Computed values

* SiH(CH3)3* → Si(CH3)3* + H* on Ru(0001) with 1.3 hfac ligands per nm² preadsorbed, 1.59 nm² cell, hfac: hexafluoroacetylacetonate: harmonic transition-state theory on optB88-vdW//rev-vdW-DF2 (remark: the same calculation in rev-vdW-DF2 missed its lab check on clean surfaces' barriers; an adsorbed state may be short-lived; it may split as it lands; no saddle was found on the path; may be too fast, as any rise to the separated fragments isn't counted) log10 of the forward rate constant in s⁻¹ (200 °C) 12.9, log10 of the forward rate constant in s⁻¹ (300 °C) 13.0, log10 of the forward rate constant in s⁻¹ (400 °C) 13.1
* O2(ads) → 2 O(ads) on Rh(100): harmonic transition-state theory on optB88-vdW//rev-vdW-DF2 (remark: the same calculation in rev-vdW-DF2 missed its lab check on barriers; it probably has a faster way to split; the saddle is mainly another motion than the bond's breaking) log10 of the forward rate constant in s⁻¹ (200 °C) 12.0, log10 of the forward rate constant in s⁻¹ (300 °C) 12.1, log10 of the forward rate constant in s⁻¹ (400 °C) 12.1, log10 of the backward rate constant in s⁻¹ (300 °C, per site at unit coverages) -9.9, log10 of the reaction probability per collision from the gas (300 °C) 0.0
* the reaction Ir(Me-amd)(CO)2* → Ir(CH3NC(CH3)NCH2)(CO)2* + H* on Ir(111) precovered with 11.2 Al per nm², 1.61 nm² cell, Me-amd: N,N'-dimethylacetamidinate: harmonic transition-state theory on optB88-vdW//rev-vdW-DF2 (remark: the same calculation in rev-vdW-DF2 missed its lab check on clean surfaces' barriers; the surface itself rearranges; an adsorbed state may be short-lived; the barrier may be far too high, as the path may not begin at the reactant's lowest pose; the search may have missed a lower arrangement of the layer; only an estimate, as no saddle converged; may be too fast, as any rise to the separated fragments isn't counted) log10 of the forward rate constant in s⁻¹ (200 °C) -0.5, log10 of the forward rate constant in s⁻¹ (300 °C) 1.9, log10 of the forward rate constant in s⁻¹ (400 °C) 3.6
* dissociation of adsorbed Si3H8 into adsorbed SiH3SiH2SiH2 and H on the Si-terminated C54-TiSi2(111) surface precovered with 10.3 CH3/nm², slab cell with a surface area of 1.36 nm²: harmonic transition-state theory on rev-vdW-DF2 (remark: this method missed its lab check on clean surfaces' barriers; the surface itself rearranges; it may split as it lands; the layer has a lower arrangement that the search missed; the layer rearranges into a lower form than its reference; may include a further rebuilding of the surface; the barrier may be too low, as DFT didn't follow the whole path) log10 of the forward rate constant in s⁻¹ (200 °C) -5.8, log10 of the forward rate constant in s⁻¹ (300 °C) -2.7, log10 of the forward rate constant in s⁻¹ (400 °C) -0.6
* splitting of surface-bound CH3N into surface-bound CH2N and one hydrogen adatom on the nickel/silicon-terminated (010) face of NiSi (b the shortest axis, c the longest): harmonic transition-state theory on RPBE//rev-vdW-DF2 (remark: the barrier may be too low, as DFT didn't follow the whole path) log10 of the forward rate constant in s⁻¹ (200 °C) -0.7, log10 of the forward rate constant in s⁻¹ (300 °C) 1.6, log10 of the forward rate constant in s⁻¹ (400 °C) 3.2, log10 of the backward rate constant in s⁻¹ (300 °C, per site at unit coverages) 6.6
* reaction Co(iPr-amd)2* → Co(iPr-amd)* + iPr-amd* on Co/Si-terminated CoSi(100) precovered with 10.2 H per nm², 1.56 nm² cell, iPr-amd: N,N'-diisopropylacetamidinate: harmonic transition-state theory on rev-vdW-DF2 (remark: this method missed its lab check on clean surfaces' barriers; close to its periodic image, so may depend on the cell's size; only an estimate, as no saddle converged; may be too fast, as any rise to the separated fragments isn't counted) log10 of the forward rate constant in s⁻¹ (200 °C) 12.0, log10 of the forward rate constant in s⁻¹ (300 °C) 12.4, log10 of the forward rate constant in s⁻¹ (400 °C) 12.6
* the reaction AlH(CH3)2* → Al(CH3)2* + H* on Al/Cu-terminated θ-CuAl2(101): harmonic transition-state theory on optB88-vdW//rev-vdW-DF2 (remark: the same calculation in rev-vdW-DF2 missed its lab check on barriers; it probably has a faster way to split) log10 of the forward rate constant in s⁻¹ (200 °C) 12.4, log10 of the forward rate constant in s⁻¹ (300 °C) 12.7, log10 of the forward rate constant in s⁻¹ (400 °C) 12.8, log10 of the backward rate constant in s⁻¹ (300 °C, per site at unit coverages) 11.1, log10 of the reaction probability per collision from the gas (300 °C) 0.0
* the reaction SiH2Cl2* → SiH2Cl* + Cl* on Si-terminated NbSi2(10-12) precovered with 16.3 F per nm², 1.53 nm² cell: harmonic transition-state theory on r2SCAN+rVV10//rev-vdW-DF2 (remark: the same calculation in rev-vdW-DF2 missed its lab check on clean surfaces' barriers; the surface itself rearranges; the layer rearranges into a lower form than its reference; it may split as it lands; the layer has a lower arrangement that the search missed; the barrier may be far too high, as the path may not begin at the reactant's lowest pose; counts from the reactant's rearranged layer; the top may be too high, as its layer is in a higher form than the reactant's; may include a further rebuilding of the surface) log10 of the forward rate constant in s⁻¹ (200 °C) -50.9, log10 of the forward rate constant in s⁻¹ (300 °C) -39.9, log10 of the forward rate constant in s⁻¹ (400 °C) -32.1
* the reaction Ni(Me-amd)2* → Ni(CH3NC(CH3)NCH2)(Me-amd)* + H* on Al/Ni-terminated NiAl(110) precovered with 11.0 H per nm², 1.64 nm² cell, Me-amd: N,N'-dimethylacetamidinate: harmonic transition-state theory on r2SCAN+rVV10//rev-vdW-DF2 (remark: the same calculation in rev-vdW-DF2 missed its lab check on clean surfaces' barriers; may be too fast, as any rise to the separated fragments isn't counted) log10 of the forward rate constant in s⁻¹ (200 °C) -7.3, log10 of the forward rate constant in s⁻¹ (300 °C) -3.8, log10 of the forward rate constant in s⁻¹ (400 °C) -1.4, log10 of the reaction probability per collision from the gas (300 °C, if the layer doesn't block it) 0.0
* the reaction Pt(CH2CHCH2)2* → Pt(CH2CHCH2)(CH2CHCH)* + H* on Si-terminated PtSi(011) (axes b < a < c) precovered with 5.7 Cl per nm², 1.58 nm² cell: harmonic transition-state theory on optB88-vdW//rev-vdW-DF2 (remark: the same calculation in rev-vdW-DF2 missed its lab check on clean surfaces' barriers; the layer rearranges into a higher form than its reference, and a lower one may exist; the barrier may be too low, as DFT didn't follow the whole path; may be too fast, as any rise to the separated fragments isn't counted) log10 of the forward rate constant in s⁻¹ (200 °C) 4.4, log10 of the forward rate constant in s⁻¹ (300 °C) 5.9, log10 of the forward rate constant in s⁻¹ (400 °C) 6.9, log10 of the reaction probability per collision from the gas (300 °C, if the layer doesn't block it) -7.0
* adsorbed Si2H6 reacting with adsorbed I to give adsorbed SiH3SiH2 plus adsorbed HI on the Si-terminated (110) surface of Mo3Si precovered with 5.9 I per nm², slab cell with a surface area of 1.35 nm²: harmonic transition-state theory on RPBE//rev-vdW-DF2 (remark: it may split as it lands; the barrier may be too high, as the path starts above the reactants' lowest state; the layer rearranges into a higher form than its reference, and a lower one may exist) log10 of the forward rate constant in s⁻¹ (200 °C, per site at unit coverages) -9.6, log10 of the forward rate constant in s⁻¹ (300 °C, per site at unit coverages) -6.0, log10 of the forward rate constant in s⁻¹ (400 °C, per site at unit coverages) -3.5
* the reaction CH4* → CH3* + H* on Al/Co-terminated CoAl(110) precovered with 4.4 AlCl per nm², 0.91 nm² cell: harmonic transition-state theory on RPBE//rev-vdW-DF2 (remark: the program warned about an electronic state; the reactant is unbound in this method, so this means little) log10 of the forward rate constant in s⁻¹ (200 °C) 2.4, log10 of the forward rate constant in s⁻¹ (300 °C) 3.8, log10 of the forward rate constant in s⁻¹ (400 °C) 4.8
* the reaction CH3OH* → CH3O* + H* on Mo(321) precovered with 6.3 Br per nm², 1.11 nm² cell: harmonic transition-state theory on rev-vdW-DF2 (remark: this method missed its lab check on clean surfaces' barriers) log10 of the forward rate constant in s⁻¹ (200 °C) 11.3, log10 of the forward rate constant in s⁻¹ (300 °C) 11.6, log10 of the forward rate constant in s⁻¹ (400 °C) 11.8, log10 of the backward rate constant in s⁻¹ (300 °C, per site at unit coverages) -1.3
* reaction Ru(cyclo[CCHCHCHCH])* → Ru* + cyclo[CCHCHCHCH]* on Ru/Si-terminated CsCl-type RuSi(110) precovered with 14.4 Si per nm², slab cell with a surface area of 0.97 nm²: harmonic transition-state theory on RPBE//rev-vdW-DF2 (remark: the surface itself rearranges; the layer rearranges into a higher form than its reference, and a lower one may exist; an adsorbed state may be short-lived; only an estimate, as no saddle converged) log10 of the forward rate constant in s⁻¹ (200 °C) -6.9, log10 of the forward rate constant in s⁻¹ (300 °C) -3.3, log10 of the forward rate constant in s⁻¹ (400 °C) -0.8
* CH2CH* scission to C2H2* + H* on Si-terminated ZrSi2 (021) (axis convention c < a < b): harmonic transition-state theory on optB88-vdW//rev-vdW-DF2 (remark: the same calculation in rev-vdW-DF2 missed its lab check on barriers) log10 of the forward rate constant in s⁻¹ (200 °C) 4.1, log10 of the forward rate constant in s⁻¹ (300 °C) 5.6, log10 of the forward rate constant in s⁻¹ (400 °C) 6.7, log10 of the backward rate constant in s⁻¹ (300 °C, per site at unit coverages) 6.1
* MoF5(ads) → MoF4(ads) + F(ads) on tetragonal MoSi2(112) (Si termination, Si precoverage 16.9 nm⁻²), slab cell with a surface area of 1.24 nm²: harmonic transition-state theory on optB88-vdW//rev-vdW-DF2 (remark: the same calculation in rev-vdW-DF2 missed its lab check on clean surfaces' barriers; the surface itself rearranges; the layer rearranges into a lower form than its reference; an adsorbed state may be short-lived; a ligand has nearly left the adsorbed molecule; the layer has a lower arrangement that the search missed; counts from the reactant's rearranged layer; no saddle, as the path falls straight to the products; may be too fast, as any rise to the separated fragments isn't counted) log10 of the forward rate constant in s⁻¹ (200 °C) 12.1, log10 of the forward rate constant in s⁻¹ (300 °C) 12.1, log10 of the forward rate constant in s⁻¹ (400 °C) 12.1